Computed values

SiH$_{3}$Cl* dissociation to SiH$_{3}$* + Cl* over the hexagonal MoSi$_{2}$(10$\bar{1}$1) surface with Si termination | optB88-vdW//rev-vdW-DF2 (remark: not checked against measurements) | reaction energy relative to isolated adsorbed species, without coadsorbate interactions -0.88 eV
one Cr atom on free-standing monolayer 1T-TiS2 with one S vacancy in the upper face, where it lands from above | r²SCAN+rVV10 | Bader charge on the Cr atom 0.88 e | Cr magnetic moment (Hirshfeld) 4.21 μ_B | net spin magnetization 2 μ_B | shortest Cr–S distance d$_{min}$ 2.29 Å | shortest Cr–Ti distance d$_{min}$ 3.15 Å
Cu2O(100) with 5.6 bridging OH per nm² (a model of copper's native oxide) versus methylated amorphous SiO2 (a model of SiOCH), with 2.8 Si-CH3 and 1.4 OH per nm², initial uptake of tricarbonyl(trimethylenemethane)ruthenium after the inhibitor bis(dimethylamino)dimethylsilane (100 Pa; a full layer wherever it stays), precursor at 10 Pa | transition-state theory on r²SCAN+rVV10 (no better than guessing on published processes) (remark: this method missed its lab check on sticking probabilities; first steps on ideal surfaces, not a film's selectivity; one patch of a glass that a learned potential made; the limits are for a further step that takes 1 s or no time; the slab may have a lower form; this approach missed its lab check on selectivity; uptake on SiOCH may be too high; uptake on oxidised Cu is rough) | log₁₀ of uptake rate on oxidized Cu over SiOCH (lower limit, 150 °C) 3.3 | log₁₀ of uptake rate on oxidized Cu over SiOCH (lower limit, 250 °C) 3.6 | log₁₀ of uptake rate on oxidized Cu over SiOCH (lower limit, 350 °C) 2.9 | upper limit of the base-10 logarithm of the uptake rate on oxidised copper relative to SiOCH at 150 °C 8.7 | upper limit of the base-10 logarithm of the uptake rate on oxidised copper relative to SiOCH at 250 °C 7.0 | upper limit of the base-10 logarithm of the uptake rate on oxidised copper relative to SiOCH at 350 °C 5.8
bcc Mo(110) / L12 Al3Lu(111) junction, from bottom to top, 18:4 cell coincidence, strain no more than 2.3%, close-packed rows aligned | LAK + Landauer transport (remark: the same calculation in r2SCAN missed its lab check on sharp joins of pure metals; an idealized interface) | areal resistance 1.68 fΩ m² | mean electron reflection probability for incidence from the lower Mo 71.3 % | mean electron reflection probability, upper Al$_{3}$Lu side 39.4 % | conductance per area from the Landauer formula 0.3289 ×10¹⁵ S/m²
YAu$_{2}$Si$_{2}$ in I4/mmm | RPBE (remark: not checked against measurements) | ρ₀λ product along a (constant mean free path approximation) 18.2 ×10⁻¹⁶ Ω m² | (ρ₀λ)_c, constant mean free path 15.1 ×10⁻¹⁶ Ω m² | direction-averaged ρ₀λ product (constant mean free path approximation) 17.0 ×10⁻¹⁶ Ω m²
beta-Si$_{3}$N$_{4}$, Ta interstitial defect, charge +3, spin 1, about S6 symmetry, nucleus: Ta with 6 N at 2.34 Å, part of the defect and with the most spin | PBEsol on HSE06 geometries (remark: transition-metal guests' couplings missed their lab check; the orbital term is left out, and may be large; the isotropic part lacks core polarization) | dipolar hyperfine coupling constant of ¹⁸¹Ta (T in A∥ = a$_{iso}$ + 2T) -0.33 MHz
gas-phase reaction InCl(OH)2 → In(OH)2 + Cl | PBE0-D3(BJ) | length of the In-Cl bond to the dissociating ligand before dissociation 2.323 Å | cumulative Wiberg-Mayer bond order of the leaving ligand to the remaining fragment 0.87 | relaxed stretching force constant of the bond being broken 205 N/m | net Bader charge on the leaving group in the reactant -0.59 e | vertical bond dissociation energy, electronic energy only 372 kJ/mol
C in Fd$\bar{3}$m, Tl_C at the (111) intrinsic stacking fault, -1 charge state, referenced to the corresponding site in the bulk | HSE06 on r²SCAN geometries (VASP) (remark: not checked against measurements) | segregation energy in a hexagonally stacked layer 0.3 Å from the fault centre -1.070 eV | segregation energy in a hexagonally stacked layer 1.8 Å from the fault centre -0.425 eV
wurtzite GaN with Lu on 16.7% of the cation sites, stress-free, one quasi-random Ga40Lu8N48 cell | HSE06 hybrid DFT (remark: this method missed its lab check) | computed VBM–CBM gap (counting any defect levels) 3.19 eV
Al$_{0.75}$Sc$_{0.25}$N:Zr with compensating cation vacancies, layered hexagonal with the layers fixed flat, cation-site fractions 12.5% Zr and 4.17% vacant, fully relaxed Al$_{28}$Sc$_{12}$Zr$_{6}$N$_{48}$ supercell, one special quasi-random structure | HSE06 on r²SCAN+rVV10 geometries (remark: not checked against measurements) | energy relative to the wurtzite phase 66.2 meV per formula unit
bare W(110), N atom (bonded to 3 Si, and to W of the surface) of intact adsorbed trisilylamine, coverage 0.88 per nm² | r²SCAN on r²SCAN+rVV10 geometries (remark: partly dissociated, with a bond stretched by over 18%; at best metastable, as a reacted form is lower) | Bader atomic charge q(N) in the electronic ground state -2.20 e | Bader charge of N with the core hole (hole charge included) -1.73 e | screening electrons gained by the adsorbate with the core hole (Bader count, which overstates charge transfer) 0.92
densified amorphous SiO2, one Ne atom, at one cell's bottleneck, in a ring of 8 Si and 8 O atoms, centred 1.85 Å from the nearest atom of the undisturbed glass, closest contact Ne to O 2.28 Å | r²SCAN+rVV10 (remark: the glass is a bond-switching model) | hop length d over the migration barrier 4.7 Å | max net atomic shift over the hop (glass atoms only) 0.3 Å | hopping barrier for that one jump from its shallower minimum, using coarser settings 0.57 eV | energy barrier for that single jump from its lower-energy side at coarser settings 0.85 eV
adsorbate-free CoSi$_{2}$(111) cut to expose an intact Si-Co-Si sandwich layer, Cl atom (in BCl2; bonded to B) of reacted BCl3 (split into BCl2 (on Co and Si) and Cl (on Co and Si)), 0.91 nm⁻² coverage | PBEsol ΔSCF on r²SCAN+rVV10 geometries (remark: its lab check passed, but had no case like this; other products may be lower) | E$_{B}$(Cl 2p3/2) (E$_{F}$ = 0, calibrated to one experimental line) 199.07 eV
beta-Ni3Sb in Fm-3m, r2SCAN structure | LAK + Boltzmann transport with a constant mean free path (remark: not checked against measurements; the lattice has imaginary phonons at 295 K in one or more functionals) | three-axis-averaged transverse orbital Δρ/ρ(0) at Bℓ = 100 T nm (ℓ the mean free path) 0.42 % | three-axis-averaged transverse orbital Δρ/ρ(0) at Bℓ = 1000 T nm (ℓ the mean free path) 12 % | relative resistivity change from orbital motion in a longitudinal magnetic field, averaged over three axes at Bℓ = 100 T nm 0.30 % | relative resistivity change from orbital motion in a longitudinal magnetic field, averaged over three axes at Bℓ = 1000 T nm 8.2 %
surface step H$_{2}$O* + Cl* → HCl* + OH* on γ-TiAl(110) terminated by Al | RPBE//rev-vdW-DF2 (remark: a lower minimum lies just before the saddle) | activation barrier with respect to the separately adsorbed reactants 0.60 eV
NH$_{2}$O⁻ attack on a SiH$_{2}$(GeH$_{3}$)-GeH$_{3}$ cluster representing SiGe with Si–Ge bond rupture in aqueous medium, 1 M etchant, 3 more waters treated explicitly, associative channel | B3LYP-D4/C-PCM (remark: this method missed its lab check; ωB97M-V's barriers for Ge and SiGe are far above those from measured etch rates) | Gibbs free energy at 25 °C of the upper point relative to the lower point (points taken from the ωB97M-V barrier) 76.6 kJ/mol
PO* on Al/Ir-terminated IrAl(110) | r²SCAN+rVV10//rev-vdW-DF2 (remark: the same calculation in rev-vdW-DF2 missed its lab check) | formation energy relative to H$_{2}$O(g), PH$_{3}$(g) and H$_{2}$(g) -1.75 eV
HfO$_{2}$/SiO$_{2}$/(110) Si heterostructure, O atom (bonded to 2 Si at 1.61 to 1.63 Å with an angle of 134°; 0.4 Å into the amorphous HfO2 from the SiO2/HfO2 interface nearest the channel's upper face) in a stack | HSE06 ΔSCF (remark: atoms' shifts narrowly missed their lab check; one small model of the interface; includes this model's interface dipole) | O 1s core-level shift (CLS) from the average BE inside the amorphous SiO$_{2}$ covering the channel's upper face 0.48 eV
ionizing electron–GaCl$_{2}$(AsH$_{3}$) collision in the gas phase that yields the GaCl$_{2}$ cation, a neutral AsH$_{3}$ fragment and 2 free electrons | B2GP-PLYP-D3(BJ)//ωB97X-D3(BJ) (remark: not checked against measurements) | thermochemical threshold at 0 K 8.52 eV
Σ9 (114)[1-10] symmetric tilt grain boundary in CsCl-type RuAl | r2SCAN meta-GGA | radius of the largest interstitial hole, to the nearest nucleus 1.96 Å
diffusion of the Rh self-interstitial in bulk RhAl | DFT (PBEsol) (remark: the same calculation in r2SCAN missed its lab check) | migration barrier E$_{m}$ 0.54 eV
splitting of SiCl$_{2}$N(CH$_{3}$)$_{2}$* into N(CH$_{3}$)$_{2}$* and SiCl$_{2}$* on the C54-TiSi$_{2}$(111) surface with silicon as the outermost layer | r²SCAN+rVV10//rev-vdW-DF2 (remark: not checked against measurements) | reaction energy relative to isolated adsorbed species, without coadsorbate interactions 0.41 eV
AlN:Sc (25 cat%), layered hexagonal structure with the layers fixed flat, wz (0001) in-plane lattice, ε$_{∥}$ = -3%, 1 SQS, Al$_{36}$Sc$_{12}$N$_{48}$ | r²SCAN+rVV10 (remark: not checked against measurements) | a-axis length 3.124 Å | unit-cell parameter c 4.640 Å
decomposition of surface-bound SiCl$_{2}$OH to surface-bound SiCl$_{2}$ and OH on silicon-terminated Mo$_{3}$Si(110) | harmonic transition-state theory on optB88-vdW//rev-vdW-DF2 (remark: the same calculation in rev-vdW-DF2 missed its lab check on barriers) | 200 °C forward rate constant, log10(k/s⁻¹) 5.5 | 300 °C forward rate constant, log10(k/s⁻¹) 6.8 | 400 °C forward rate constant, log10(k/s⁻¹) 7.6 | log10 of the reverse rate constant in s⁻¹ at 300 °C, per site at unit coverages 9.7
pair of neutral Na and In atoms in vacuum, lowest state found, E(AB) − E(A) − E(B) | scalar-relativistic ωB97M-V (remark: not checked against measurements) | interatomic potential energy U(r) at r = 1.1 Å 61.92 eV | interatomic potential energy U(r) at r = 1.2 Å 40.07 eV | interatomic potential energy U(r) at r = 1.3 Å 26.50 eV | interatomic potential energy U(r) at r = 1.4 Å 17.94 eV | interatomic potential energy U(r) at r = 1.5 Å 12.41 eV | interatomic potential energy U(r) at r = 1.6 Å 8.748 eV
strained Si$_{0.5}$Ge$_{0.5}$(001)-(2×1):H, lattice-matched in plane to Si (strain −2.0%), reaction H* + H* → H2(g) (recombinative desorption) at neighbouring atoms of two dimers in one row (Si-H and Ge-H), slab model with a 2.36 nm² lateral cell | transition-state theory on r²SCAN+rVV10 (remark: this method missed its lab check on barriers; one random arrangement of the alloy) | log10[k(400 °C)/s⁻¹] -0.9 | log10[k(600 °C)/s⁻¹] 2.6 | log10[k(800 °C)/s⁻¹] 4.8 | log10[k(1000 °C)/s⁻¹] 6.3
S in place of one Pd atom in the top plane of the Pd(111) surface | r²SCAN+rVV10 on rescaled rev-vdW-DF2 geometries (remark: the same calculation in rev-vdW-DF2 missed its lab check on pure metals) | substitution energy ΔE$_{sub}$ (S reservoir: H$_{2}$S gas minus H$_{2}$, Pd reservoir: solid Pd) -1.08 eV | segregation energy relative to the equivalent site 4.5 Å below the surface (negative if this site is favored) -1.07 eV
MoO$_{2}$Cl$_{2}$ on a Si(100)-(2×1) slab whose dimers each hold one OH and one H, with all OH on the same side of the row, not dissociated, surface concentration 0.85E14 cm-2 | rev-vdW-DF2//r²SCAN+rVV10 (remark: not checked against measurements; at best metastable, as a reacted form is lower in r2SCAN+rVV10) | energy of adsorption, negative when adsorption is favorable -0.83 eV
decomposition of adsorbed Mo(CH$_{2}$CHCH$_{2}$)$_{3}$ to adsorbed Mo(CH$_{2}$CHCH$_{2}$)$_{2}$ and adsorbed CH$_{2}$CHCH$_{2}$ on the Mo(110) surface | harmonic transition-state theory on optB88-vdW//rev-vdW-DF2 (remark: the same calculation in rev-vdW-DF2 missed its lab check on barriers) | 200 °C forward rate constant, log10(k/s⁻¹) 12.2 | 300 °C forward rate constant, log10(k/s⁻¹) 12.3 | 400 °C forward rate constant, log10(k/s⁻¹) 12.3 | log10 of the reverse rate constant in s⁻¹ at 300 °C, per site at unit coverages 2.8
bixbyite In$_{2}$O$_{3}$, Br incorporated on the O sublattice, most stable configuration of each charge state | DD-r²SCAN (remark: not checked against measurements) | charge-state transition level (2+/+) referenced to the VBM 0.82 eV | d(E$_{T}$ − E$_{V}$)/dp, +2/+1 level -10 meV/GPa | pressure coefficient of the energy separation from the (+2/+1) level up to the CBM 45 meV/GPa
NiAl in Pm$\bar{3}$m, O interstitial defect, lowest-energy site without ZPE, O coordinated by 2 Al and 2 Ni | r2SCAN meta-GGA | closest O-Al contact 1.77 Å | closest O-Ni contact 1.92 Å | shortest distance from O to any Ni site of the undistorted host lattice 1.60 Å
gas-phase oxidative addition Ru(tmm)(CO)2 + SiH2Cl2 → Ru(SiH2Cl)(tmm)Cl(CO)2, tmm: trimethylenemethane | ωB97M-V//ωB97X-D3(BJ) | Eckart transmission coefficient for the highest-energy transition state at 100 °C 1 | Eckart transmission coefficient for the highest-energy transition state at 200 °C 1 | Eckart transmission coefficient for the highest-energy transition state at 300 °C 1 | Eckart transmission coefficient for the highest-energy transition state at 400 °C 1